Calculated properties

[r²SCAN+rVV10] SiTe2 (P21/c): pressure coefficient of the band gap dE_g/dP = -241 meV/GPa, theoretical band-gap deformation potential dE_g/d ln V = 3.35 eV, theoretical hydrostatic deformation potential of the lowest direct gap (dE/d ln V) = 1.44 eV, hydrostatic bulk modulus = 13.9 GPa
[HSE06 hybrid DFT] TaOBr2Cl (C2/m): theoretical band gap Eg = 3.41 eV
[r²SCAN+U] Cu3CdFe4O12 (Im-3): L* = 58, a* (CIELAB colour) = 5, colour coordinate b* = -6, C*ab = 8
[r2SCAN meta-GGA] SnIr2Mg2 (Immm): theoretical band gap Eg = 0.00 eV
[r2SCAN meta-GGA] Ti2MoCo (Fm-3m): unscreened free-carrier plasma energy ħω_p = 5.14 eV, energy of the lowest plasmon mode = 10.40 eV, percentage of solar radiation absorbed by an opaque slab = 37 %, daylight transmission at 10 nm thickness = 13 %, avg. Im ε_inter for λ from 800 to 2500 nm = 46
[r²SCAN+U] SnCoTeO6 (P-31c): formation energy = -1.43 eV atom⁻¹
[r2SCAN meta-GGA] Ni5ZnSb (P4/mmm), 121Sb Mössbauer spectrum: Sb IS vs. InSb = 1.91 mm/s, quadrupolar coupling constant at the Sb nucleus = 4.30 mm/s, Sb-site Vzz = -9.81 ×10²¹ V/m², (Vxx − Vyy)/Vzz at the Sb site = 0.00
[r²SCAN+U] PuHgLi2Cl8 (P2/m): formation energy = -1.70 eV atom⁻¹
[HSE06 hybrid DFT] NpZr3N6 (R-3): theoretical direct band gap = 2.28 eV
[r²SCAN+U] Fe8O9 (P-1): mh* (∥ a) = 8.9 mₑ
[r2SCAN meta-GGA] Cu6ZrHf2 (P6/mmm): N(EF) = 0.40 per eV per atom
[r2SCAN meta-GGA] Zr6PtC4 (Cmcm): free-carrier plasma frequency = 2.86 eV, RMS Fermi velocity = 3.98 ×10⁵ m/s, λ × ρ0 = 26.2 ×10⁻¹⁶ Ω m², minimum plasma frequency = 1.65 eV, Drude plasma energy (maximum over directions) = 3.86 eV, product of resistivity and electron mean free path along the most favourable axis = 15.0 ×10⁻¹⁶ Ω m²
[HSE06 hybrid DFT] Sc3SI4Br3 (P3m1): theoretical direct band gap = 2.69 eV, theoretical electronic band gap Eg with SOC included = 2.42 eV, theoretical minimum direct band gap with spin-orbit coupling = 2.42 eV
[r2SCAN meta-GGA] AlTa2Ti (P4/mmm): Ti 3d PDOS at EF (states/eV/Ti atom) = 1.52, Ta 5d PDOS at EF (states/eV/Ta atom) = 0.96, Al 3p PDOS at EF (states/eV/Al atom) = 0.27
[r2SCAN meta-GGA] PtBi3O7 (C2221): total magnetic moment per atom = 0.00 μ_B/atom
[r2SCAN meta-GGA] rhombohedral Ni3Se2 (R32) (remark: metallic, and in good metals electrons carry most of the heat): electronic heat conductivity λe at 300 K by the Wiedemann–Franz–Lorenz law = 44 W/mK, B/G ratio = 2.18, longitudinal wave velocity = 5.03 km s⁻¹, shear wave velocity = 2.68 km s⁻¹, average sound velocity = 3.00 km s⁻¹, ΘD = 363 K, minimum lattice contribution to the thermal conductivity = 0.96 W/mK